Simulation summary

| formula | symmetry | theory | remark | ΔH_mix from the R-3m end members Sb and Ge [meV atom⁻¹] |
|---|---|---|---|---|
| Ge5Sb3 | Pm-3m | MS0 | doubtful: the cell and its end members may not have kept one structure | 20.09 |